DFT results

When Ni1 O6 Ra2 W1 in Fm-3m is calculated with r2SCAN+U, the electron DOS mass mde is 4.1 mₑ, the effective density of states in the conduction band at 300 K is 2.1e+20 cm⁻³, the separation between the lowest conduction band and the next one of the same spin is 0.07 eV, the hole effective mass mh* is 3.5 mₑ, the m*_DOS,h is 8.0 mₑ and the hole effective density of states (Nv) at 300 K is 5.7e+20 cm⁻³.

When Ni3 Si5 Tb2 in Ibam is calculated with DFT-r2SCAN, the elastic constant C11 is 246 GPa, the elastic constant C12 is 110 GPa, the elastic constant C13 is 94.4 GPa, the elastic constant C22 is 239 GPa, the elastic constant C23 is 89.5 GPa and the elastic constant C33 is 232 GPa.

When O8 Os2 Rb1 Sr1 in C2/m is calculated with DFT-r2SCAN, the volume per atom is 18.7 Å^3/atom.

When RbVPS5 in C2/m is calculated with r2SCAN+rVV10, the energy above hull (E_hull) is 0.0 meV atom⁻¹, the cohesive energy is 4.01 eV per atom and the density is 2.76 g/cm³.

We ran DFT-r2SCAN on Ba6AgZn2 in Immm and found that its volume per atom is 43.9 Å^3/atom.

We ran DFT-HSE06 on Ac3 Se2 Tl1 in Immm and found that its calculated VBM–CBM gap is 0.00 eV.

We ran r2SCAN+rVV10 on Nb2 Se6 Ti1 in C2/m and found that its real part of the dielectric constant at a wavelength of 633 nm is 0.42 and its imaginary part of the dielectric constant at a wavelength of 633 nm is 6.6.

We ran DFT-r2SCAN on Au6 Ba1 In4 in P-6 and found that its density of states at the Fermi level with spin-orbit coupling is 0.43 per eV per atom.

When Cu3 Ti8 Zn1 in P4/mmm is calculated with DFT-r2SCAN, the elastic constant C11 is 211 GPa, the elastic constant C12 is 67.3 GPa, the elastic constant C13 is 115 GPa, the elastic constant C33 is 165 GPa, the elastic constant C44 is 101 GPa and the elastic constant C66 is 48.1 GPa.

We ran DFT-r2SCAN on Co6 In5 Mn1 in Cmmm and found that its bare plasma frequency ωpl is 3.12 eV, its root mean square (RMS) electron velocity on the Fermi surface is 3.41 ×10⁵ m/s, its resistivity–mean free path product (ρλ) is 18.6 ×10⁻¹⁶ Ω m², its smallest principal plasma frequency is 2.42 eV, its ωp,max is 4.09 eV and its resistivity × MFP along the best axis is 11.2 ×10⁻¹⁶ Ω m².

When Ga3 Rh2 Zr2 in C2/m is calculated with DFT-r2SCAN, the electron occupation of the 4d subshell per zirconium atom is 2.9, the occupied Zr 4d band center relative to the Fermi level is -2.31 eV, the electron occupation of the 4d subshell per rhodium atom is 8.3, the occupied Rh 4d band center relative to the Fermi level is -3.03 eV, the electron occupation of the 4s subshell per gallium atom is 1.1 and the occupied Ga 4s band center relative to the Fermi level is -7.27 eV.

We ran r2SCAN+rVV10 on Bi1 Eu2 Na3 Sb2 Sr1 in Amm2 and found that its modulus of the europium nuclear quadrupole coupling e²Qq/h is 234 MHz, its Eu NQR frequency ν_NQR (highest line) is 70.2 MHz, its principal EFG component Vzz at the Bi site is -22.0 ×10²¹ V/m², its (Vxx − Vyy)/Vzz at the Bi site is 0.14, its modulus of the bismuth nuclear quadrupole coupling e²Qq/h is 225 MHz and its Bi NQR frequency ν_NQR (highest line) is 37.4 MHz.